formula; case; functional; remark; E_tot w.r.t. the polar form [meV per 4-atom cell]
monolayer SnTe (SnS type); at +4% biaxial strain, in a form with the cell's two metals shifted opposite ways, on the polar form's lattice; r2SCAN+rVV10; not checked against measurements; 72.99
one-monolayer-thick SnS nanosheet adopting the SnS structure type; at -4% biaxial strain, in a form with the cell's two metals shifted opposite ways, on the polar form's lattice; r2SCAN; not checked against measurements; 62.16
monolayer GeS (SnS type); at +2% strain along the zigzag axis with the other axis held, in a form with the cell's two metals shifted opposite ways, on the polar form's lattice; r2SCAN+rVV10; not checked against measurements; 239.80
monolayer SnSe (SnS type); at +4% biaxial strain, in a form with no polar shift, on the polar form's lattice; r2SCAN; not checked against measurements; 306.07